First-principles data

compound  case  theory  remark  thermodynamic threshold energy at 0 K [eV]
the gas-phase dissociative electron attachment e⁻ + CF3CH=CHCF3 → CF3CHCH + CF3⁻  parent molecule: (E)-1,1,1,4,4,4-hexafluoro-2-butene  B2GP-PLYP-D3(BJ)//ωB97X-D3(BJ)  not checked against measurements  2.93
electron-induced dipolar dissociation of gaseous GeFI3 into I⁻ and GeFI2⁺  -  CCSD(T)//ωB97X-D3(BJ)  not checked against measurements  7.46
the gas-phase ion-pair formation e⁻ + ZnEt(SH) → ZnEt⁺ + SH⁻ + e⁻  -  ωB97M-V//ωB97X-D3(BJ)  not checked against measurements  8.38
the gas-phase dissociative electron attachment e⁻ + ClCO → CCl⁻ + O  -  ωB97M-V//ωB97X-D3(BJ)  not checked against measurements  6.08
gas-phase dissociative electron attachment e⁻ + WO2Me2 → WO2Me + CH3⁻  -  ωB97M-V//ωB97X-D3(BJ)  not checked against measurements  3.50
the gas-phase dissociative ionization e⁻ + CoCp(CO) → Co(CO) + Cp⁺ + 2 e⁻  -  CCSD(T)//ωB97X-D3(BJ)  not checked against measurements; some of this molecule's thresholds have a large triples correction  12.58
electron-induced dipolar dissociation of gaseous RuO2F2 into F⁻ and RuO2F⁺  -  ωB97M-V//ωB97X-D3(BJ)  not checked against measurements; the double hybrid and the other functionals disagree; a ground state's spin is unsure  10.70
dissociative ionization of gas-phase IrO2Br2 by electron impact to give IrO2Br⁺ + Br + 2e⁻  -  B2GP-PLYP-D3(BJ)//ωB97X-D3(BJ)  not checked against measurements; spin-contaminated  10.61
gas-phase dissociative ionization e⁻ + CuEt → Cu + C2H5⁺ + 2 e⁻  -  ωB97M-V//ωB97X-D3(BJ)  not checked against measurements  10.19
gas-phase ion-pair dissociation e⁻ + RuO2I2 → RuO2I⁻ + I⁺ + e⁻  -  ωB97M-V//ωB97X-D3(BJ)  not checked against measurements; includes a large, rough spin-orbit shift  8.13
gas-phase ion-pair formation e⁻ + BCl2(NMe2) → BCl2⁺ + NMe2⁻ + e⁻  -  PBE0-D3(BJ)//ωB97X-D3(BJ)  not checked against measurements  12.23
breakup of a free Mo(OH) molecule into atomic molybdenum and OH⁻ on electron capture  -  r2SCAN-D4//ωB97X-D3(BJ)  not checked against measurements  1.93
the gas-phase dissociative electron attachment e⁻ + AlMe2(OEt) → AlMe2⁻ + OEt  -  PBE0-D3(BJ)//ωB97X-D3(BJ)  not checked against measurements; a structure keeps a stray imaginary mode  3.91
electron-induced heterolytic cleavage of gas-phase BN into the N cation and the B anion  parent molecule: boron mononitride  ωB97M-V//ωB97X-D3(BJ)  not checked against measurements  18.77
the gas-phase ion-pair formation e⁻ + RuCl2(CO) → RuCl(CO)⁺ + Cl⁻ + e⁻  -  CCSD(T)//ωB97X-D3(BJ)  not checked against measurements  8.43
gas-phase DEA reaction e⁻ + LuBr → Lu + Br⁻  -  r2SCAN-D4//ωB97X-D3(BJ)  not checked against measurements; includes a large, rough spin-orbit shift; an atom's spin-orbit lowering may be too small  1.46
gas-phase EI fragmentation Sn(OAc) + e⁻ → [OAc]⁺ (rearrangement ion) + Sn + 2e⁻  -  PBE0-D3(BJ)//ωB97X-D3(BJ)  not checked against measurements; an atom's spin-orbit lowering may be too small  11.78
gas-phase dissociative ionization e⁻ + Ru(CO)4(PMe3) → Ru(CO)3(PMe3) + CO⁺ + 2 e⁻  -  ωB97M-V//ωB97X-D3(BJ)  not checked against measurements  15.66
the gas-phase dissociative ionization e⁻ + SiF(NMe2)3 → Si(NMe2)3 + F⁺ + 2 e⁻  -  B2GP-PLYP-D3(BJ)//ωB97X-D3(BJ)  not checked against measurements  24.33
gas-phase DEA channel ScH2(NH2) + e⁻ → ScH2⁻ + NH2  -  PBE0-D3(BJ)//ωB97X-D3(BJ)  not checked against measurements  3.49
gas-phase dissociative ionization e⁻ + Ti(NH2)3(NMe2) → Ti(NH2)2(NMe2)⁺ + NH2 + 2 e⁻  -  ωB97M-V//ωB97X-D3(BJ)  not checked against measurements  9.74
dissociation of an isolated CF3SH molecule into CF3S and H⁻ upon capture of a free electron  parent molecule: trifluoromethanethiol  r2SCAN-D4//ωB97X-D3(BJ)  not checked against measurements  3.07
gas-phase dissociative ionization e⁻ + SnMeI2 → SnI2 + CH3⁺ + 2 e⁻  -  r2SCAN-D4//ωB97X-D3(BJ)  not checked against measurements  11.19
the gas-phase dissociative ionization e⁻ + WF6(SMe2) → WF5(SMe2)⁺ + F + 2 e⁻  -  ωB97M-V//ωB97X-D3(BJ)  not checked against measurements  11.83
process CH3CF3(g) + e⁻ → CF3CH2⁺(g, rearranged) + H(g) + 2e⁻  parent molecule: 1,1,1-trifluoroethane  B2GP-PLYP-D3(BJ)//ωB97X-D3(BJ)  this method's mean absolute error is over its lab check's limit  13.39
gas-phase dissociative electron attachment e⁻ + HfH(vinyl)3 → HfH(vinyl)2⁻ (rearranged) + C2H3  -  PBE0-D3(BJ)//ωB97X-D3(BJ)  not checked against measurements  3.01
reaction CH2FCH2(g) + e⁻ → CH2FCH⁻(g, weakly bound fragment complex) + H(g)  parent molecule: 2-fluoroethyl radical  r2SCAN-D4//ωB97X-D3(BJ)  not checked against measurements  2.54
dissociative (e,2e) ionization of gas-phase Fe(OH)2 to OH⁺ and neutral Fe(OH)  -  r2SCAN-D4//ωB97X-D3(BJ)  not checked against measurements; a ground state's spin is unsure  17.51
reaction ZrCl2(NH2)2(g) + e⁻ → ZrCl(NH2)2⁻(g) + Cl(g)  -  B2GP-PLYP-D3(BJ)//ωB97X-D3(BJ)  not checked against measurements  4.60
the gas-phase ion-pair formation e⁻ + MoCl(OEt) → MoCl⁻ + OEt⁺ (rearranged) + e⁻  -  B2GP-PLYP-D3(BJ)//ωB97X-D3(BJ)  not checked against measurements; a ground state's spin is unsure  8.90
gas-phase ion-pair formation e⁻ + BBr3(NCMe) → BBr2(NCMe)⁺ + Br⁻ + e⁻  NCMe: acetonitrile  ωB97M-V//ωB97X-D3(BJ)  not checked against measurements  5.98
gas-phase ion-pair formation e⁻ + SiMe3(SH) → SiMe3⁺ + SH⁻ + e⁻  -  r2SCAN-D4//ωB97X-D3(BJ)  not checked against measurements  7.96